First-principles data

Task: estimate the r2SCAN result for a vacancy–Ti defect pair (v$_\text{S}$–Ti$_\text{Mo}$) in 2H-molybdenum disulfide (polytype 2H, measured unit-cell dimensions, charge q = -2) (remark: the vacancy's electrons may be shared out unevenly).
Answer: Mo Bader charge (mean of 2 atoms, 4.1 Å from defect centre) 1.21 e

Q: What does r2SCAN on r2SCAN+rVV10 geometries give for a surface Mo atom (bonded to 10 Mo, and to Mg of the adsorbate; 0.1 Å below the adsorbate-free surface's top heavy atom) beside intact adsorbed MgCp2 on bare Mo(110) surface (coverage = 0.89/nm2) (remark: partly dissociated, with a bond stretched by over 18%)?
A: The ground-state partial charge on Mo from Bader analysis is -0.48 e and the Bader charge on core-ionised Mo, counting the hole's positive charge is -0.91 e.